First-principles data

Formula & Symmetry & System & Theory & Calculated E_gap [eV] \\
\hline
ScCuSe2 & P-42_1m & - & RS-DDH & 1.44 \\
Ru2Ni & I4/mmm & - & vdW-DF-C09 & 0.00 \\
ZrTiSnS6 & P3m1 & +1% uniaxial strain along [11-20] & TPSSh & 1.09 \\
ordered In0.75Ga0.25P0.75As0.25 & Cm & - & GW (G0W0 from r2SCAN) & 1.14 \\
MgPd5 & Cmmm & at a pressure of 3 GPa & DFT-LDA & 0.00 \\
Na2MgZrTe4 & P2/m & - & HISS & 0.97 \\
Ca2ScNbO6 & Fm-3m & - & RS-DDH & 4.85 \\
Li2AcBSe4 & I-42m & - & AK13 & 2.61 \\